According to HSE06 hybrid DFT, B substituting for C in Hf2CSb [R-3m] (1 in 7) has a substitution energy of 0.44 eV.
According to r2SCAN meta-GGA, Nb replacing Hf (Nb_Hf) in HfNiP [Pnma] (on 1 of 8 sublattice sites) has a substitution energy of 0.61 eV.
According to r2SCAN meta-GGA, the (010) face of RbO₂ [C2/c] (film thickness 6.8 Å) has a nearest-neighbor distance averaged over all atoms of 1.816 Å, a slab thickness between the outermost nuclei of 5.436 Å and a minimum nearest-neighbour distance of 1.319 Å.
According to HSE12, the (001) face of K₂TiBr₄I₂ [C2/m] (film thickness 18.7 Å) has an ionization potential of 6.90 eV.
According to HSE06+D3(BJ), a nanosheet of HfTaNb₂S₈ [C2/m] (1-layer slab) has a calculated VBM–CBM gap of 0.00 eV.
According to DFT (PBEsol), the (010) face of Au₆In₂Sn [C2/m] (film thickness 8.0 Å) has an E_surf of 0.45 J/m2.
At the DFT (PBEsol) level, SnGe5Te6 [Pm] shows a calculated largest Eg near the Fermi energy of 0.299 eV and a calculated gap between the highest occupied and lowest unoccupied levels of 0.299 eV.
At the DFT (PBEsol) level, Ni8Au [I4/mmm] shows a mean density of states in a window of roughly ±0.4 eV centred on EF of 1.514 states/eV per atom, a spin polarization near EF of -63.31 % and a maximum local spin moment of 0.610 μB.
According to HSE06 hybrid DFT, In replacing Sn (In_Sn) in Cu₂HgSnSe₂Te₂ [C2] (dopant: In, 25%) has a mean density of states in a window of roughly ±0.4 eV centred on EF of 0.249 states/eV per atom.
At the DFT (PBEsol) level, a neutral O vacancy defect (Vac_O) (site 1 of 4) in Sr₃Al₂Hf₃O₁₂ [R3] (pure-element reservoirs, 40-atom supercell) shows an E_form of 6.47 eV.
According to PBEsol+SOC, Li2UN2 [P-3m1] has a mean density of states in a window of roughly ±0.2 eV centred on EF of 0.856 states/eV per atom, a maximum local spin moment of 1.114 μB and a magnitude of the largest atomic orbital magnetic moment of 1.330 μB.
According to r2SCAN meta-GGA, a (0001) thin film of CrPd₃Cu₃ (roughly 11 angstroms thick, using the ordered phase's crystallographic axes, outermost chromium atoms replaced by manganese) has a magnetic moment of 0.65 μ_B/atom.